Simulation summary

r²SCAN with spin–orbit coupling run on LaTe2 in P4/nmm, n-type carriers (remark: The undoped crystal's own electrons and holes change the coefficient by 10 μV/K or more up to 10²¹ per cm³ at 300 K, up to 10²¹ at 600 K and up to 10²¹ at 900 K, and the second set's often at heavier doping and lower temperature too. Those values, of which some even have their sign reversed, hang on the overlap, and on giving electrons and holes the same relaxation time. r2SCAN can close a real gap) finished: absolute Seebeck coefficient S(T = 300 K) at doping level N = 1e+18 cm⁻³ = 1 μV/K, absolute Seebeck coefficient S(T = 300 K) at doping level N = 1e+19 cm⁻³ = 1 μV/K, absolute Seebeck coefficient S(T = 300 K) at doping level N = 1e+20 cm⁻³ = 1 μV/K, absolute Seebeck coefficient S(T = 300 K) at doping level N = 1e+21 cm⁻³ = 3 μV/K
r²SCAN+rVV10 run on CsDyCdTe3 in Cmcm, for T = 300 K finished: median v_g (heat carriers, lowest-κ direction) = 0.70 km s⁻¹, median heat-carrier lifetime in the least thermally conductive direction = 15 ps
HSE06 with spin–orbit coupling run on MgCd2O3 in P-3m1, holes finished: absolute Seebeck coefficient S(T = 300 K) at doping level N = 1e+18 cm⁻³ = 776 μV/K, absolute Seebeck coefficient S(T = 300 K) at doping level N = 1e+19 cm⁻³ = 578 μV/K, absolute Seebeck coefficient S(T = 300 K) at doping level N = 1e+20 cm⁻³ = 380 μV/K, absolute Seebeck coefficient S(T = 300 K) at doping level N = 1e+21 cm⁻³ = 187 μV/K
DFT-r2SCAN run on La2CuAlS5 in Cmc21 finished: powder SHG coefficient = 6.28 pm/V, maximum second-order NLO coefficient d for co-polarized fundamental and SH waves = 8.61 pm/V, Miller's delta = 0.026 pm/V
r²SCAN+rVV10 run on Cs4RuO4 in C2/m, for T = 300 K finished: lattice contribution to the thermal conductivity parallel to a = 0.75 W/(m K), κ_lat (b axis) = 1.1 W/(m K), lattice thermal conductivity along the c axis = 0.87 W/(m K)
r²SCAN+rVV10 and r²SCAN run on Ce(IO3)4 in P42/n finished: hole Fröhlich coupling constant = 4.18, hole polaron stabilization energy = 230 meV, ⟨ħω_LO⟩ = 52 meV
r²SCAN with spin–orbit coupling run on InGaAlSb3 in Imm2 (remark: The undoped crystal's own electrons and holes change the coefficient by 10 μV/K or more up to 10¹⁸ per cm³ at 600 K and up to 10¹⁹ at 900 K, and the second set's often at heavier doping and lower temperature too. Those values, of which some even have their sign reversed, hang on the gap, and on giving electrons and holes the same relaxation time. r2SCAN usually makes a gap too narrow. HSE06 gives these bands a gap of 0.72 eV) finished: intrinsic electrical conductivity in the a direction divided by the relaxation time at 300 K = 0.00012 ×10¹⁸ per Ω m s, intrinsic electrical conductivity in the a direction divided by the relaxation time at 600 K = 0.030 ×10¹⁸ per Ω m s, intrinsic electrical conductivity in the a direction divided by the relaxation time at 900 K = 0.30 ×10¹⁸ per Ω m s, ratio of b-axis electrical conductivity to relaxation time at 300 K without doping = 0.00012 ×10¹⁸ per Ω m s, ratio of b-axis electrical conductivity to relaxation time at 600 K without doping = 0.027 ×10¹⁸ per Ω m s, ratio of b-axis electrical conductivity to relaxation time at 900 K without doping = 0.25 ×10¹⁸ per Ω m s
DFT-r2SCAN run on Mg2ZnP2 in P3m1, for T = 300 K finished: phonon thermal conductivity (κ_ph) = 2.0 W/(m K), monoisotopic lattice thermal conductivity = 2.0 W/(m K), lattice thermal conductivity at a grain size of 100 nm = 1.6 W/(m K), thermal diffusivity due to phonons = 0.97 mm²/s, constant-volume heat capacity = 2.05 MJ/(m³ K), heat-capacity-weighted anharmonic phonon linewidth as a percentage of frequency = 4.9
r²SCAN+rVV10 and r²SCAN run on Sr2MgBiSb in Cmc21 finished: elastic stiffness constant C11 = 79.4 GPa, elastic stiffness constant C12 = 26.1 GPa, elastic stiffness constant C13 = 23.9 GPa, elastic stiffness constant C22 = 59.7 GPa, elastic stiffness constant C23 = 22.6 GPa, elastic stiffness constant C33 = 32.5 GPa
DFT-r2SCAN run on tetragonal spinel LiZnNbO4 (remark: signs depend on the cell's orientation) finished: ionic Pockels coefficient r41 = 0.46 pm/V
HSE06 with spin–orbit coupling run on BaLaAuSe2S in Cmcm, holes in the valence band finished: peak relaxation-time-normalized power factor at 300 K = 6.3 ×10¹⁰ W/(m K² s), peak relaxation-time-normalized power factor at 600 K = 21 ×10¹⁰ W/(m K² s), peak relaxation-time-normalized power factor at 900 K = 36 ×10¹⁰ W/(m K² s)
r²SCAN+U run on CoGaAlO4 in P41, for T = 300 K finished: single-grain lattice thermal conductivity κ_l (a axis, 100 nm grain) = 9.4 W/(m K), lattice thermal conductivity along the b axis within a single 100 nm grain = 9.4 W/(m K), intragranular κ_lat along the c axis (grain size 100 nm) = 9.9 W/(m K)
DFT-r2SCAN run on CaLaAl3O7 in Cmm2 finished: √⟨u_a²⟩ of Ca at 298 K = 0.079 Å, rms vibrational amplitude of Ca in the b direction at 298 K = 0.126 Å, rms thermal displacement of Ca atoms parallel to c at 298 K = 0.089 Å, √⟨u_a²⟩ of La at 298 K = 0.089 Å, rms vibrational amplitude of La in the b direction at 298 K = 0.065 Å, rms thermal displacement of La atoms parallel to c at 298 K = 0.073 Å
r²SCAN and r²SCAN+rVV10 run on defect chalcopyrite HgGa2Te4 in I-4 finished: static relative permittivity = 14
r²SCAN and r²SCAN+rVV10 run on Sr4Bi2O in I4mm (remark: signs depend on the cell's orientation) finished: r13 = 3.17 pm/V, r51 = 1.21 pm/V, r33 = -0.69 pm/V
DFT-r2SCAN run on YAcO2Se in P4mm, for T = 300 K finished: phonon frequency below which 50% of the heat is carried = 48 cm⁻¹, phonon frequency below which 90% of the heat is carried = 168 cm⁻¹